{"formula": "AuAl2", "sg": "#225", "case": "argon interstitial migration, Ar takes an Al lattice site and ejects that atom along the path, under 1 bar of Ar gas, ideal dilute solution with no compound formed", "xc": "r2SCAN + harmonic transition-state theory", "remark": "not checked against measurements; one saddle of the network is mostly a move of host atoms, with an assumed prefactor", "log₁₀ of the permeability Φ (atoms m⁻¹ s⁻¹) at 100 °C": -76.5, "log₁₀ of the permeability Φ (atoms m⁻¹ s⁻¹) at 400 °C": -34.9, "log₁₀ of the permeability Φ (atoms m⁻¹ s⁻¹) at 800 °C": -15.6}
{"formula": "Ni2Al3", "sg": "#164", "case": "boron interstitial migration, resting configuration: B substituting for Ni, displaced Ni atom pushed off its site, maximum-diffusivity direction within the (001) plane, P_B2H6 = P_H2 = 1 bar, dilute solution assumed, no compound formed", "xc": "r2SCAN+rVV10 + harmonic transition-state theory on rescaled r2SCAN geometries and vibrations", "remark": "not checked against measurements; the lowest interstitial has a host atom off its site, which may take a high barrier to reach; in the undisturbed crystal it would dissolve less, bind to vacancies more strongly and perhaps move faster; reaching this path from the most stable site may cost more; beyond the dilute limit, so only a formal value", "log₁₀ of the permeability Φ (atoms m⁻¹ s⁻¹) at 800 °C": 17.0}
{"formula": "WN", "sg": "#221", "case": "carbon interstitial migration, C displaces a lattice N atom and takes its site en route, CH4 and H2 partial pressures of 1 bar each, dilute-solution approximation, compound formation neglected", "xc": "r2SCAN+rVV10 + harmonic transition-state theory on rescaled r2SCAN geometries and vibrations", "remark": "not checked against measurements; a lower path may have been missed; reaching this path from the most stable site may cost more", "log₁₀ of the permeability Φ (atoms m⁻¹ s⁻¹) at 100 °C": -63.0, "log₁₀ of the permeability Φ (atoms m⁻¹ s⁻¹) at 400 °C": -22.4}
{"formula": "Mo3Si", "sg": "#223", "case": "argon interstitial migration, at 1 bar Ar, assuming a dilute solution and no compound formation", "xc": "r2SCAN+rVV10 + harmonic transition-state theory on rescaled r2SCAN geometries and vibrations", "remark": "not checked against measurements; the small cell strains the interstitial, raising its energy", "log₁₀ of the permeability Φ (atoms m⁻¹ s⁻¹) at 100 °C": -176.0, "log₁₀ of the permeability Φ (atoms m⁻¹ s⁻¹) at 400 °C": -90.9, "log₁₀ of the permeability Φ (atoms m⁻¹ s⁻¹) at 800 °C": -51.4}
{"formula": "RuTi", "sg": "#221", "case": "nitrogen interstitial migration, P_NH3 = P_H2 = 1 bar, hypothetical dilute solution with compound formation suppressed", "xc": "PBEsol + harmonic transition-state theory on rescaled r2SCAN geometries and vibrations", "remark": "not checked against measurements", "log₁₀ of the permeability Φ (atoms m⁻¹ s⁻¹) at 100 °C": -9.1, "log₁₀ of the permeability Φ (atoms m⁻¹ s⁻¹) at 400 °C": 5.6}
{"formula": "TaN", "sg": "#189", "case": "phosphorus interstitial migration, parallel to [001], the direction of highest diffusivity, in P2 gas at 1 bar, treated as a dilute solid solution with no compound phases, at equilibrium P replaces one N and pushes it off its site", "xc": "r2SCAN+rVV10 + harmonic transition-state theory on rescaled r2SCAN geometries and vibrations", "remark": "not checked against measurements; the small cell strains the interstitial, raising its energy; the small cell strains the saddle, raising its energy; one saddle of the network is mostly a move of host atoms, with an assumed prefactor; a lower path may have been missed", "log₁₀ of the permeability Φ (atoms m⁻¹ s⁻¹) at 100 °C": -99.0, "log₁₀ of the permeability Φ (atoms m⁻¹ s⁻¹) at 400 °C": -47.4, "log₁₀ of the permeability Φ (atoms m⁻¹ s⁻¹) at 800 °C": -23.5}